beta-Si3N4, Ta_{i} center, charge 0, spin 1/2, about S6 symmetry, nucleus: Si with 4 N at 1.73 to 1.74 Å, 5.36 Å from the atom with the most spin, mean of 6 alike
functional: HSE06
remark: the isotropic part lacks core polarization
weakest principal silicon-29 hyperfine coupling: -0.35 MHz
intermediate-magnitude principal value of the ²⁹Si hyperfine tensor: -0.38 MHz
largest-magnitude principal value of the ²⁹Si hyperfine tensor: -0.63 MHz